Simulation summary

Q: What does r²SCAN+rVV10 give for monoclinic La4GaPS2 [P2/m]?
A: The elastic constant C11 is 118 GPa, the elastic constant C12 is 38.4 GPa, the elastic constant C13 is 51.2 GPa, the elastic constant C22 is 120 GPa, the elastic constant C23 is 55.6 GPa and the elastic constant C33 is 109 GPa.

Task: estimate the r²SCAN result for monoclinic Mg3Zn3As4 [Cm].
Answer: elastic constant C11 94.6 GPa, elastic constant C12 25.6 GPa, elastic constant C13 30.7 GPa, elastic constant C22 112 GPa, elastic constant C23 48.6 GPa and elastic constant C33 103 GPa